Simulation summary

We ran r2SCAN+rVV10 on an N atom (in C4H12N2Sn; bonded to 2 C and Sn; accepting an H bond from O) of the adsorbed product of the step O-H* + O-Sn(NMe2)3* → (O)2Sn(NMe2)2* + HNMe2 (earlier: Sn(NMe2)4 binds at O-H and loses NMe2 as HNMe2) on OH-terminated amorphous SiO₂ (4.1 OH nm⁻²) (adsorbed at a surface density of 0.69 × 10¹⁴ per cm²) (remark: one small patch, and a learned potential made the glass; the surface is metastable, as it has a lower form; the product may have lower forms) and found that its shortest bond length N-C is 1.47 Å, its longest bond length N-C is 1.48 Å, its bond length N-Sn is 2.05 Å, its hydrogen-bond length from H to its acceptor (accepted from O) is 1.73 Å and its height above the adsorbate-free surface's top heavy atom is 1.3 Å.